First-principles data

rev-vdW-DF2 gives a neutral Te vacancy in WMoSe3Te in P3m1 (24-atom cell, from the pure elements) a formation energy of 2.04 eV.
LAK gives the Liᵢ× defect in IrWO₅ in Amm2 (28-atom simulation cell, with respect to the elemental phases) (remark: doubtful: it includes the strain energy of another functional's geometry) a formation energy of -2.59 eV.
MACE-MPA-0 (machine-learned potential) predicts that the Vac_Se× defect (site 3 of 5) in Cd₆Se₅Te in P1 (24-atom simulation cell, with respect to the elemental phases) has a formation energy of 2.58 eV.
r²SCAN predicts that the Asᵢ× defect in ordered Ga₀.₂₅Al₀.₇₅As₀.₅Sb₀.₂₅P₀.₂₅ in Pm (32-atom simulation cell, with respect to the elemental phases) (remark: doubtful: it includes the strain energy of another functional's geometry) has a formation energy of 2.95 eV.
MACE-MPA-0 (machine-learned potential) predicts that a neutral Al vacancy in GaAlSb2 in C2/m (32-atom cell, from the pure elements) has a formation energy of 0.26 eV.
GGA-PBE predicts that the Vac_Si× defect in carborundum (SiC) in I4̄m2 (+1% biaxial (001) strain, 32-atom supercell, Si-rich conditions) has a formation energy of 7.59 eV.
GGA-PBE predicts that a neutral Zr-on-Hf antisite in HfZrC2 in R-3m (28-atom cell, from the pure elements) (remark: doubtful: it includes the strain energy of another functional's geometry) has a formation energy of 0.16 eV.
GGA-PBE gives the Hᵢ× defect in ordered WGe₀.₅Si₁.₅ in Cmmm (24-atom simulation cell, with respect to the elemental phases) (remark: doubtful: it includes the strain energy of another functional's geometry) a formation energy of 1.47 eV.